First-principles data

r2SCAN run on non-crystalline InGaZnO₄ formed by cooling at 3 kelvin per picosecond, O atom (bonded to 1 In, 1 Ga and 1 Zn; 3.17 Å from the defect) at interstitial H (charge +1; as a hydroxyl; nearest metals Zn at 2.4 Å, Zn at 2.5 Å, In at 2.6 Å, In at 2.8 Å and Ga at 3.3 Å) (remark: such values missed their lab check; a learned potential made the glass) finished: NQCC C_Q for ¹⁷O = -3.83 MHz, η (EFG) = 0.81